Crystal & Symmetry & Case & Theory & Remark & Result \\
\hline
Ga2O6Sr3 & #4 & (110) face & DFT (r2SCAN) & - & surface energy 0.80 J/m2 \\
CaSnSe2 & R-3m & neutral Se vacancy & DFT (r2SCAN) & - & change of the net moment by a vacancy 0.00 μB \\
AgGaSeTe & #24 & - & G0W0 from r2SCAN (with r2SCAN's spin-orbit coupling added) & - & calculated excess of the least direct gap over the band gap by G0W0 with spin-orbit coupling 0.00 eV \\
WC-type hafnium monosulfide & - & - & r2SCAN+rVV10 & - & density 10.30 g/cm³; energy above competing phases -175 meV/atom; cohesive energy 6.62 eV/atom; states at Fermi level 0.06 per eV per atom \\
CaNiIn4 & Cmcm & - & DFT (r2SCAN) & - & density 6.90 g/cm³; energy above competing phases 14 meV/atom; cohesive energy 3.10 eV/atom; states at Fermi level 0.34 per eV per atom \\
Ge3PtTm4 & #25 & (001) face & DFT (r2SCAN) & - & adsorption energy of whole N2 in r2SCAN -0.93 eV \\
MgPd72Si23 & #1 & - & DFT (r2SCAN) & - & volume 14.5 Å³/atom \\
AgCa8O32Sr23 & #123 & - & r2SCAN0 & the magnetic order is undecided & magnetic moment 0.02 μB/atom \\
CsCl-type MgY & - & (210) face & DFT (r2SCAN) & - & surface energy 1.12 J/m2 \\
CsI4Y & #15 & (100) face & r2SCAN+rVV10 & - & surface energy 0.07 J/m2 \\
KPtSb2 & #160 & (0001) face & r2SCAN+rVV10 & - & surface energy 0.51 J/m2 \\
Ag2GeS2Se & #36 & - & DFT (r2SCAN) & - & volume 23.5 Å³/atom \\
HfTi4N4 & I4/m & - & r2SCAN+rVV10 & - & shear modulus 142 GPa; Young's modulus 360 GPa \\
hexagonal La2O2S & P-3m1 & - & hybrid DFT (HSE06) & - & magnetic moment 0.00 μB/atom \\
AsLaTe & #62 & - & r2SCAN+rVV10 & - & density 6.64 g/cm³; energy above competing phases -58 meV/atom; cohesive energy 4.79 eV/atom \\
YCo(CN)6 & P63/mmc & interstitial K & DFT (r2SCAN) & - & binding energy of one added K atom 0.87 eV; voltage for one added K atom 0.87 V; volume that one added K atom takes up 10.4 Å³; change of the cell's net moment with one K atom added 1 μB \\
Cd7Cu16S8Se24Si8Sn & #8 & (11-2) face & DFT (r2SCAN) & - & surface energy 0.42 J/m2 \\
LiO6RuSr3 & #167 & (01-12) face & DFT (r2SCAN) & may be polar & surface energy 1.49 J/m2 \\
Co4Pt & #11 & (20-1) face & r2SCAN+rVV10 & - & surface energy 2.54 J/m2 \\
Al4C4Ge & #186 & - & DFT (r2SCAN) & - & volume 11.6 Å³/atom \\
AsBeGeP & #9 & - & HSE06 with spin-orbit coupling where it matters, averaged at 300 K, over all directions & - & mean hole mass in HSE06 0.33 mₑ \\
pyrochlore Lu2O7Ru2 & - & nitrogen interstitial & DFT (r2SCAN) & may include the filling of a band & binding energy of one added N atom -2.95 eV \\
CsGaTe2 & #122 & - & r2SCAN+rVV10 & - & bulk modulus 22 GPa \\
Co4In13 & #12 & - & DFT (r2SCAN) & - & bulk modulus 57 GPa \\